First-principles data

| Formula | Symmetry | Case | Method | Remark | Algebraically smallest eigenvalue of Pij, the elastic dipole tensor, in the -2 charge state with EF at the valence-band edge (positive if the crystal expands) [eV] | Median eigenvalue of Pij for q = -2 and EF = Ev (positive = lattice expansion) [eV] | Elastic dipole tensor, max. principal value (q = -2, EF at VBM, > 0 for expansion) [eV] |
|---|---|---|---|---|---|---|---|
| beta-Ga2O3 | C2/m | C on O's site next to Ca on Ga's site, in its lowest form at each charge | DFT (r2SCAN) | the pair may not be bound; the supercell may bias an open shell's anisotropy; not checked against measurements | 22.0 | 25.6 | 26.9 |